orthorhombic V₃Mo₃B₄ (vanadium molybdenum boride) (space group Amm2) by r2SCAN meta-GGA -> volume per atom 10.5 Å^3/atom